First-principles data

Within TASK, In_P near the Al2O3/In-terminated InP(001) interface (7.8 Å into the InP from interface 2, the lower cation-terminated (001) face of InP against Al2O3, at a site bonded to 4 In) (remark: one site in one model; shallow levels aren't counted) is found to have a stable defect charge at EF − EV = 0, with EV that of InP of 2 e and a lowest-energy charge state with the Fermi level at the InP CBM of -2 e.